A P dopant on a C site in CSi3 (space group P-6m2) (1 of 8 replaced) was studied in DFT-PBEsol, where its DOS within ~0.4 eV of E_F equals 0.167 states/eV per atom.
Within DFT-r2SCAN, the Fe-Pt-Ni compound Fe2Pt3Ni4 (space group C2/m) is found to have a net spin moment of 1.17 Bohr magnetons per atom.
Within DFT-PBEsol, P substituting for O (site 2 of 4) in Sr3Sn2O7 (space group Cmcm) (1 in 14) (remark: doubtful) is found to have a total spin moment per cell of 0.498 Bohr magnetons and a largest local magnetic moment (spin contribution) of 0.157 Bohr magnetons.
Within DFT-HSE06, the LaMnO6Sb (11-20) surface (space group P312) (thickness t = 7.7 Å) is found to have an ionization potential of 7.45 eV.
Hf2VTe6 (hafnium vanadium telluride) (space group C2/m) was studied in HSE06+D3(BJ) (remark: doubtful: it includes the strain energy of another functional's geometry), where its formation energy equals -0.79 eV atom⁻¹.
A (11-20) slab of Fe-Co compound Fe2Co (space group P-6m2) (thickness t = 7.3 Å) was studied in DFT-HSE06 (remark: doubtful: the cells may differ in a second way, such as a distortion that only some of them made, so their differences needn't come from the stated change), where its net spin moment equals 2.63 Bohr magnetons per atom.
A Re dopant on an In site in rock salt InSe (space group Fm-3m) (1 of 16 replaced) was studied in DFT-r2SCAN, where its DOS within ~0.4 eV of E_F equals 0.370 states/eV per atom.
The (311) surface of PtIn2 (space group Fm-3m) (5.8 Å film) was studied in HSE12, where its theoretical bandgap equals 0.00 eV.